First-principles data

ordered ZnSnSb₀.₅P₁.₅ [C2, No. 5] by DD-RSH-CAM with spin-orbit coupling → calculated excess of the least direct gap over the band gap by DD-RSH-CAM 0.00 eV
Ti₂MoZn [P4/mmm, No. 123] by r²SCAN → bulk modulus 139 GPa